DFT results

According to vdW-DF-cx, SrIrIn (No. 62) has an energy of formation of -0.37 eV per atom. At the LC-ωPBE level, CrSO$_4$ (No. 15) shows a net moment of 0.67 μB per atom.